Calculated properties

Interstitial H in Lu2MgNiCd [Amm2] was studied in DFT (r2SCAN), where its binding energy for single-H insertion equals 0.65 eV, its V(host + one H atom) − V(host) equals 0.8 Å³ and its change in total magnetic moment of the cell on adding one H atom equals 0.00 μB.

Te replacing I in Sr8PN3I4 [R-3m, #166] was studied in DFT (r2SCAN), where its defect luminescence FWHM at 300 K equals 0.40 eV and its total Huang-Rhys (HR) factor of the defect centre equals 18.7.

intermetallic CaHfPd2 [P4/mmm, #123] was studied in DFT (r2SCAN), where its total magnetic moment per atom equals 0.00 μB per atom.

cesium platinum germanide (CsPt2Ge) [R-3m, #166] was studied in DFT-PBE, where its theoretical density equals 8.84 g/cc, its energy relative to the most stable decomposition products equals -1 meV atom⁻¹, its E_coh per atom equals 4.18 eV atom⁻¹ and its total DOS at the Fermi energy equals 0.47 per eV per atom.

K2PtBr6 (potassium hexabromoplatinate(IV)) [P4/mnc, #128] was studied in hybrid DFT (HSE06), where its calculated lowest direct bandgap equals 2.32 eV.

Ca3Cu2P2S [R-3m, #166] was studied in r²SCAN+rVV10, where its total magnetic moment per atom equals 0.00 μB per atom.

H–Si–Si–F dimers was studied in VASP (PBE, initial state), where its Si 2p core-level shift of the right atom equals 0.76 eV.

Within r²SCAN+rVV10, Sc3BeBi [Pm-3m] is found to have a total magnetic moment per atom of 0.00 μB per atom.

Within our DFT code (PBEsol), Cu: the Cu(111) surface with 1 Cl, 2 Cu and 1 S added, structure 3abb62 is found to have an energy difference ΔE with respect to the starting configuration of -0.36 eV.

Li2TeO4 (lithium tellurate) [C2/c, #15] (element: Li, temperature: 600, vacancies: 2) was studied in PET-MAD corrected by r²SCAN, by classical dynamics, where its log Li-ion conductivity (or upper bound) at 600 K with 2% Li vacancies equals -0.99 log₁₀ of S/cm and its Li diffusion activation energy E_a (2% of Li sites vacant, MD with a DFT-corrected MLIP) equals 0.35 eV.

thallium gallium fluoride (TlGaF4) [C2/c, #15] was studied in DFT (r2SCAN), where its ε_elec from r2SCAN equals 2.94.

The (11-20) surface of HgIn [R-3m] was studied in DFT-PBE, where its E_surf equals 0.28 J/m2.

Within our DFT code (r²SCAN), Ge, doped with 10^19.85 cm⁻³ Ga, grown at 900 °C is found to have a log₁₀(p/cm⁻³) of 19.85 and a supersaturation (μ − μ_sat) of -0.778 eV.

CaY4Pd2Bi [I4/mcm] was studied in DFT (r2SCAN), where its cell volume per atom equals 26.4 Å^3/atom.

The (0001) facet of strontium cadmium iodide (SrCdI3) [R-3, #148] was studied in HSE06, with the vacuum from r²SCAN+rVV10, where its ionisation potential at the HSE06 level equals 5.41 eV and its EA (HSE06, most stable surface) equals 3.09 eV.

Within r²SCAN+rVV10, TlPd2Se3 [P-3m1] is found to have a cell volume per atom of 22.5 Å^3/atom.

The (001) facet of calcium rhodium silicide (CaRh2Si2) [I4/mmm, #139] (another cut of the same face) was studied in DFT (r2SCAN), where its WF equals 2.42 eV.

as-grown diamond (C) with 10^19.1 cm⁻³ B doping (growth temperature 1700 °C) was studied in our DFT code (r²SCAN), where its log₁₀(p/cm⁻³) equals 17.93, its acceptor energy level equals 0.244 eV and its supersaturation (μ − μ_sat) equals -0.982 eV.

CoSi2 on Si, type B, doped to 2 × 10²⁰ cm⁻³ was studied in our DFT code (PBE), where its energy barrier for electrons equals 0.385 eV, its work of separation per unit area equals 2.79 J/m2, its depth of the Fermi level in the slab's own bands equals 0.00 eV and its log₁₀ ρ_c (p-type) equals -8.79 Ω cm².

Within DFT (r2SCAN), Lu2O2Te [P-3m1, #164] is found to have a calculated band gap E_g of 0.68 eV.

CuI, doped with 10^18 cm⁻³ Li and 10^19.5 cm⁻³ Ag, grown at 150 °C with anion share 1 was studied in VASP (PBEsol with hybrid band edges), where its log₁₀(p/cm⁻³) equals 18.84, its acceptor energy level equals 0.150 eV, its log₁₀ of the concentration of compensating charges in cm⁻³ equals 15.28, its log₁₀(solubility/cm⁻³) equals 21.03 and its supersaturation (μ − μ_sat) equals -0.129 eV.

The (10-11) surface of BaAu2 [P6/mmm] was studied in r²SCAN+rVV10, where its E_surf equals 0.69 J/m2.

CH3SeH on a Sn–Ge dimer of Si(100) at −1% strain was studied in CCSD(T) embedded in MP2, where its binding energy for nondissociative adsorption equals 0.711 eV, its hydrogen transfer barrier equals 0.376 eV, its binding energy of the dissociatively adsorbed molecule equals 2.25 eV and its energy release on dissociation of the adsorbed molecule equals 1.54 eV.

Within DFT-PBE, a He interstitial defect in zirconium aluminum carbide (Zr4Al3C6) [R3m, #160] is found to have a binding energy for single-He insertion of -2.17 eV, a V(host + one He atom) − V(host) of 3.7 Å³ and a change in total magnetic moment of the cell on adding one He atom of 0.00 μB.